With r2SCAN+rVV10, we obtain for orthorhombic RuP2(101) on top of cubic KZnF3(100) a work of separation of 0.812 J/m², a shortest distance across of 1.85 Å and an interface dipole of 0.781 eV.